Calculated properties

Sr3Ta5O15 in P4/mbm, No. 127 by r2SCAN, from the Fermi surface → direction-averaged plasma frequency 2.21 eV
Sc7In3 in Cmmm, No. 65 by r2SCAN → net magnetization 0.00 Bohr magnetons per atom
NiGeSb in Pbca, No. 61 by r2SCAN+rVV10, from the optical spectrum → plasma frequency ωp of the free electrons 2.18 eV
TmTaSi in P4/nmm, No. 129 by r2SCAN (remark: 4f moments left out) → net magnetization 0.20 Bohr magnetons per atom